{"formula": "non-crystalline In–Ga–Zn oxide with [In]:[Ga]:[Zn] = 3:2:1", "case": "O atom (bonded to 3 In; 3.20 Å from the defect) at interstitial H (charge +1; as a hydroxyl; nearest metals In at 2.5 Å, In at 2.5 Å, In at 2.6 Å, In at 3.1 Å and Ga at 3.3 Å)", "xc": "HSE06 on r2SCAN geometries", "remark": "such values missed their lab check; a learned potential made the glass; the sign means little, as η is near 1", "¹⁷O C_Q [MHz]": 4.58}
{"formula": "CC(O)CCO* dissociation into CC(C)O* and CO* on Ir(100)", "xc": "rev-vdW-DF2", "r‡(C–C), breaking bond [Å]": 1.90, "magnitude of the TS imaginary frequency with the slab atoms held fixed [cm^-1]": 521, "net Bader charge of the adsorbate at the transition state [e]": -0.77, "zero-point vibrational energy correction to the forward reaction barrier [eV]": -0.05}
{"formula": "monoclinic zirconia", "sg": "P2₁/c, monoclinic", "case": "N_O–Mg_Zr pair, charge 0, spin 1/2, on the O site with 3 Zr at a mean 2.09 Å, about C1 symmetry, nucleus: N with 1 O at 1.37 Å, 2 Zr at 2.24 to 2.26 Å and 1 Mg at 2.39 Å, part of the defect and with the most spin", "xc": "HSE", "principal component of A(¹⁴N) with the smallest absolute value [MHz]": -5.34, "¹⁴N HFC principal value A_ii (second largest in magnitude) [MHz]": -8.25, "largest-magnitude principal value of the ¹⁴N hyperfine tensor [MHz]": 102, "core-polarization contribution to the ¹⁴N isotropic hyperfine coupling constant [MHz]": -36.3}
{"formula": "amorphous Ga-Zn oxide (Ga:Zn = 1:1)", "case": "O atom (bonded to 1 Ga and 3 Zn; 3.04 Å from the defect) at an O vacancy (charge 0; the missing O was bonded to 1 Ga and 2 Zn; nearest metals Zn at 1.4 Å, Ga at 1.7 Å, Zn at 1.9 Å, Ga at 3.1 Å and Ga at 3.4 Å)", "xc": "r²SCAN", "remark": "not checked against measurements; a learned potential made the glass; with the core hole its sign may differ", "initial-state ΔBE(O 1s) vs. the O mean in the defect-free film [eV]": 0.26, "ΔE_B(O 1s, initial state) with respect to the same site in the defect-free cell [eV]": 0.18}
{"formula": "Ta5N6", "sg": "P63/mcm", "case": "H migration by the interstitial mechanism", "xc": "PBEsol on rescaled r2SCAN geometries", "remark": "not checked against measurements; the real crystal is probably full of vacancies, unlike this ideal one", "[001] migration barrier ΔE_mig without zero-point vibrational energy (ZPVE) [eV]": 1.31, "migration energy E_m along [001] including r2SCAN ZPE [eV]": 1.13}
{"formula": "Ge(100)-(2×1), with one OH and one H on each dimer, and every OH on the same side of the row", "case": "F atom (bonded to Ge of the surface) of reacted NF3 (split into F2N (on Ge) and F (on Ge)), coverage 0.78 per nm²", "xc": "r2SCAN ΔSCF on r2SCAN+rVV10 geometries", "remark": "not checked against measurements; other products may be lower", "F 1s core-electron binding energy shift (ΔCEBE) relative to F bound to N in an isolated NF₃ molecule [eV]": -5.76, "initial-state contribution to the fluorine 1s chemical shift from fluorine bonded to nitrogen in NF₃ vapour [eV]": -3.26, "final-state contribution to the F 1s core-level shift relative to F bonded to N in gas-phase NF₃ [eV]": -2.50}
{"formula": "bare (110) surface of NiAl", "case": "ordered monolayer of the thiol C11H22S (R-SH → RS* + ½ H2, R = undec-10-enyl), areal density 3.46 nm⁻², 2-molecule supercell", "xc": "r2SCAN+rVV10 on rev-vdW-DF2 geometries", "remark": "this kind of calculation missed its lab check; such changes were mostly too negative", "work function change upon coating [eV]": -0.84}
{"formula": "reactant complex of the gas-phase abstraction Ir(acac)(cod) + CH3 → Ir(cyclo[CH2CH2CHCHCH2CHCHCH])(acac) + CH4", "case": "doublet; acac: acetylacetonate, cod: 1,5-cyclooctadiene", "xc": "PBE0-D3(BJ)//ωB97X-D3(BJ)", "remark": "not checked against measurements", "H_rel (298 K, separated reactants as zero) [kJ/mol]": -72.1}
{"formula": "rhombohedral bismuth telluride", "sg": "R3̄m, rhombohedral", "case": "Agᵢ", "xc": "DD-RSH-CAM", "minimum Ag–Te interatomic distance in charge state +1 [Å]": 2.95}
{"formula": "gaseous Co(CF3)(CO)3", "case": "name: tricarbonyl(trifluoromethyl)cobalt", "xc": "ωB97X-D3(BJ)", "remark": "a ground state's spin is unsure", "ZPVE [eV]": 1.057}
{"formula": "AlN(10-10), with one OH on each top Al and one H on each top N", "case": "band of the antisymmetric Al-N stretch of NH bonded to three Al (2 modes per cell) at the reacting site before the step O-H* + MoO2Cl2 → O-MoO2Cl* + HCl, 0.9 nm² cell", "xc": "GGA-PBEsol", "average bond length for the stretching mode [Å]": 1.891}
{"formula": "amorphous In-Ga-Zn oxide (In:Ga:Zn = 4:2:3)", "case": "O atom (bonded to 2 In and 1 Ga; to 1 In, 1 Ga and 1 Zn without the defect; 3.29 Å from the defect) at an O vacancy (charge +2; the missing O was bonded to 1 In, 1 Ga and 1 Zn; nearest metals In at 2.3 Å, Zn at 2.7 Å, Zn at 2.7 Å, Ga at 3.2 Å and Ga at 3.4 Å)", "xc": "r²SCAN", "remark": "not checked against measurements; a learned potential made the glass; includes a lasting rearrangement of the glass; without the cell's charged background, about 0.2 eV higher per unit of positive charge; with the core hole its sign may differ", "initial-state ΔBE(O 1s) vs. the O mean in the defect-free film [eV]": 0.01, "ΔE_B(O 1s, initial state) with respect to the same site in the defect-free cell [eV]": -0.24}
{"formula": "Y-doped, O-deficient tetragonal Hf₀.₅Zr₀.₅O₂ (P42/nmc) with Y on 12.5% of cation sites and compensating vacancies on 3.12% of O sites", "case": "coherent with the (001) plane of the polar phase at +2% biaxial strain, in its own most stable orientation, one SQS supercell (Hf₁₄Zr₁₄Y₄O₆₂)", "xc": "LDA", "remark": "the same calculation in r2SCAN+rVV10 missed its lab check; the tetragonal cell is distorted, and is tetragonal only on average", "ΔE vs. polar Pca21 film [meV per formula unit]": 8.3}
{"formula": "GaAlAs₂:Mg (P-4m2, [Mg] = 3.4×10²⁰ cm⁻³, 3.12% of Al sites)", "case": "ordered alloy, neutral dopants in a periodic supercell, undoped r2SCAN lattice parameters, without SOC", "xc": "TASK on r2SCAN geometries", "remark": "not checked against measurements", "Fermi level position below the valence band maximum of the undoped host at the same hole concentration with a jellium background [eV]": 0.126}
{"formula": "bare (101̄0) face of beta-Si₃N₄", "case": "Cl atom (bonded to Si of the surface; one of 2 alike) of reacted ZrCl4 (split into Cl2Zr (on N and Si) and 2 × Cl (on Si)), at a coverage of 0.76/nm²", "xc": "HSE06 ΔSCF on r2SCAN+rVV10 geometries", "remark": "not checked against measurements; other products may be lower", "Cl 2p3/2 core-electron binding energy shift (ΔCEBE) relative to Cl bound to Zr in an isolated ZrCl₄ molecule [eV]": -0.72}
{"formula": "bare Mo(110)", "case": "C atom (bonded to 2 H, N and C; C-N 1.46 Å, C-C 1.53 Å; one of 2 alike) of intact adsorbed Hf(NEt2)4, coverage 0.65 per nm²", "xc": "r2SCAN on r2SCAN+rVV10 geometries", "remark": "the hole is probably overscreened in this small cell; a charge-transfer final state, so the main line may lie higher", "final-state Bader charge of C, including the core-hole charge [e]": -0.71, "gain in QTAIM electron population of the adsorbate due to the core hole (exaggerates the charge transfer)": 0.63}
{"formula": "wurtzite gallium nitride", "case": "V_N–P_N pair, charge +3, Cs symmetry, local vibrational mode: the 3rd highest of 3, in a phonon gap", "xc": "r²SCAN", "mode kinetic energy fraction on the defect P": 0.68, "fraction of the mode's kinetic energy on a Ga atom 2.18 Å from the defect's P atom": 0.09, "fraction of the mode's kinetic energy on a Ga atom 2.25 Å from the defect's P atom (larger fraction of 2 such atoms)": 0.07, "fraction of the mode's kinetic energy on a Ga atom 2.20 Å from the defect's P atom": 0.06, "fraction of the mode's kinetic energy on a Ga atom 2.25 Å from the defect's P atom (smaller fraction of 2 such atoms)": 0.06, "polar angle θ of the displacement relative to c (defect P) [degrees]": 45}
{"formula": "amorphous Ga-Zn oxide (Ga:Zn = 2:1)", "case": "O atom (bonded to 2 Ga and 1 Zn at 1.83 to 1.99 Å) (the lower in coupling of 2 such), defect-free, quenched sample 4", "xc": "r2SCAN with semicore states", "remark": "such values missed their lab check; a learned potential made the glass", "¹⁷O C_Q [MHz]": 4.51}
{"formula": "(101) face of α-cristobalite (SiO₂) bearing 4.9 single silanols (≡Si–OH) per square nanometre", "case": "reaction O-SiMe2Cl* + H2O → O-SiMe2(OH)* + HCl (co-reactant's ligand exchange; following O-H* + SiMe2Cl2 → O-SiMe2Cl* + HCl; the grafted Si is bonded to one O of the surface), lateral cell size 1.63 nm²", "xc": "transition-state theory on rev-vdW-DF2//r2SCAN+rVV10", "remark": "r2SCAN+rVV10 missed its lab check on barriers; a higher saddle may lie on the way", "log10(k/s⁻¹) from the adsorbed state at 300 °C": 1.9, "log10(k/s⁻¹) from the adsorbed state at 400 °C": 3.2}
{"formula": "Zn-substituted CaTiO₃ perovskite (1 Zn replacing Ti, 1 O vacancy, 8-f.u. cell)", "case": "lowest-energy configuration found, zero stress, space group P1, pseudocubic axes with a ≤ b ≤ c", "xc": "r2SCAN+rVV10", "remark": "not checked against measurements", "a [Å]": 3.809, "cell parameter along the b axis [Å]": 3.820, "c-axis length [Å]": 3.822, "formula-unit volume [Å3]": 55.60, "mean metal–anion–metal bridging angle between octahedra [degrees]": 153.8, "maximum lattice angle deviation from 90° [degrees]": 1.0}
{"formula": "polar orthorhombic (Pca21) Hf0.5Zr0.5O2 with Ba on 6.25% of the cation sites and compensating vacancies on 3.12% of the O sites", "case": "clamped to the polar phase's (111) plane at +2% biaxial strain, in its own lowest orientation, one quasi-random Hf15Zr15Ba2O62 cell", "xc": "HSE06 on r2SCAN+rVV10 geometries", "remark": "not checked against measurements; the polar phase is strongly distorted; the best-oriented polar phase is strongly distorted", "highest occupied level relative to that of the polar Pca2_1 film, aligned at the anions [eV]": 0.00, "conduction band minimum relative to that of the polar Pca21 film (aligned at the anions) [eV]": 0.00}
{"formula": "amorphous InGaZnO₄ slab bearing 6.9 OH per square nanometer of surface", "case": "band of the bend of OH bonded to two Zn (the highest in wavenumber of 3 such; one mode per cell) at the reacting site before the step O-MoO2Cl* + H2O → O-MoO2(OH)* + HCl (earlier: MoO2Cl2 binds at O-H and loses Cl as HCl), A_cell = 1.2 nm²", "xc": "GGA-PBEsol", "remark": "not checked against measurements; one small patch, and a learned potential made the glass; rough, from few k-points", "infrared band strength per cell, summed over the two in-plane axes [km/mol]": 99}
{"formula": "t-Hf₀.₅Zr₀.₅O₂ (100) slab in vacuum (P42/nmc, 8 cation layers)", "case": "1 HF adsorbed on each side of the slab per 37 Å² cell, Hf and Zr on alternating planes, indexed to a 3.6 × 3.6 × 5.2 Å bulk cell", "xc": "r2SCAN+rVV10", "remark": "not checked against measurements; it may have no barrier to the lower form; only metastable", "average cation Bader charge in cation layer 1 from the surface (averaged over both surfaces) [e]": 2.65, "average cation Bader charge in cation layer 2 from the surface (averaged over both surfaces) [e]": 2.68, "average cation Bader charge in cation layer 3 from the surface (averaged over both surfaces) [e]": 2.67, "average cation Bader charge in cation layer 4 from the surface (averaged over both surfaces) [e]": 2.68}
{"formula": "non-crystalline In-Ga oxide of metal composition In:Ga = 1:2", "case": "O atom (bonded to 2 In and 1 Ga; 3.96 Å from the defect) at an O vacancy (charge +2; the missing O was bonded to 2 In and 1 Ga; nearest metals In at 1.6 Å, Ga at 2.6 Å, In at 2.6 Å, Ga at 3.1 Å and Ga at 3.6 Å)", "xc": "r²SCAN", "remark": "not checked against measurements; a learned potential made the glass; includes a lasting rearrangement of the glass; without the cell's charged background, about 0.2 eV higher per unit of positive charge; with the core hole its sign may differ", "initial-state ΔBE(O 1s) vs. the O mean in the defect-free film [eV]": -0.03, "ΔE_B(O 1s, initial state) with respect to the same site in the defect-free cell [eV]": 0.21}
{"formula": "intermediate of the gas-phase silylation Pt(acac)2 + SiH2Cl2 → Pt(SiHCl2)(acac) + Hacac", "case": "singlet, whose only reacting bonds are the old Pt-O and the new Pt-Si; Hacac: acetylacetone (enol), acac: acetylacetonate", "xc": "ωB97X-D3(BJ)", "H-O internuclear distance for the bond formed in going from reactants to products [Å]": 2.48, "Mayer bond order of the new H–O bond made by the reaction": 0.00}
{"formula": "bilayer of MoSiGeN4 (N-Si-N-Mo-N-Ge-N from the bottom) on MoSiGeN4 (N-Ge-N-Mo-N-Si-N from the bottom) in AbBcBbA BaAcAaB stacking", "case": "site order: bottom to top, uppercase = anion", "xc": "r2SCAN+rVV10", "remark": "not checked against measurements", "valence band maximum at the Γ point with respect to the top-surface vacuum level [eV]": -5.770, "fraction of the VBM probability density in layer 1 from the bottom [%]": 50, "fraction of the VBM probability density in layer 2 from the bottom [%]": 50, "E_CBM(K) − E_vac (top side) [eV]": -4.335, "CBM weight on layer 1 from the bottom [%]": 50, "CBM weight on layer 2 from the bottom [%]": 50}
{"formula": "amorphous In-Ga oxide (In:Ga = 1:5)", "case": "O atom (bonded to 3 Ga; 2.94 Å from the defect) at interstitial H (charge -1; as H on metal; nearest metals Ga at 1.6 Å, In at 2.1 Å, Ga at 3.0 Å, Ga at 3.0 Å and Ga at 3.3 Å)", "xc": "LAK on r2SCAN geometries", "remark": "such values missed their lab check; a learned potential made the glass; usually not the lowest form at this charge", "¹⁷O C_Q [MHz]": 4.76}
{"formula": "HF-mediated aqueous cleavage, with H₃O⁺, of the Si-Si bond of SiH₂-Si on a cage edge, in a ten-atom silicon cluster model capped with H mimicking a (100) face", "case": "with 3 extra waters treated explicitly, 1 mol L⁻¹ preassembled etchant, direct pathway involving no adduct", "xc": "r2SCAN-D4/SMD//B3LYP-D4", "remark": "this method missed its lab check; the change with temperature is unreliable", "log10 of the Eyring rate constant per bond (s⁻¹) at 80 °C and 1 M preassociated etchant": -8.1}
{"formula": "monoclinic hafnium oxide", "sg": "P2₁/c, monoclinic", "case": "W_Hf–Mg_Hf pair, charge -2, spin 1, about C1 symmetry, nucleus: Mg with 6 O at 2.03 to 2.25 Å, part of the defect, 3.16 Å from the atom with the most spin", "xc": "DD-PBE0 on HSE06 geometries", "²⁵Mg nuclear quadrupole coupling constant [MHz]": 3.69, "Voronoi atomic spin population ρ [electrons]": 0.002}
{"formula": "non-crystalline In-Zn oxide of metal composition In:Zn = 1:3", "case": "O atom (bonded to 2 In and 2 Zn; 2.19 Å from the defect) at an O vacancy (charge +2; the missing O was bonded to 1 In and 4 Zn; nearest metals Zn at 2.0 Å, Zn at 2.1 Å, Zn at 2.3 Å, In at 2.4 Å and Zn at 3.0 Å)", "xc": "r²SCAN", "remark": "not checked against measurements; a learned potential made the glass; includes a lasting rearrangement of the glass; without the cell's charged background, about 0.2 eV higher per unit of positive charge; with the core hole its sign may differ", "initial-state ΔBE(O 1s) vs. the O mean in the defect-free film [eV]": 0.48, "ΔE_B(O 1s, initial state) with respect to the same site in the defect-free cell [eV]": 0.14}
{"formula": "nickel", "sg": "Fm3̄m, cubic", "case": "freestanding [100]-oriented nanowire, 1 nm in diameter,, 26-atom repeat unit", "xc": "RPBE on rescaled PBEsol geometries", "remark": "not checked against measurements", "energy ΔE above the bulk crystalline phase (T = 0 K) [eV atom⁻¹]": 0.580, "effective surface energy γ_eff at 0 K (excess energy per nominal area) [J/m^2]": 2.12}
{"formula": "5-atom Rh nanocluster on a single-layer 1T-PtSe₂ nanosheet", "case": "most favorable adsorption geometry found, cluster unreacted with the surface", "xc": "rev-vdW-DF2", "remark": "the same calculation in r2SCAN+rVV10 missed its lab check; rests on an intact structure that is metastable against reacting with the surface", "energy released per atom when isolated adatoms aggregate into the cluster (positive if exothermic) [eV]": 0.67}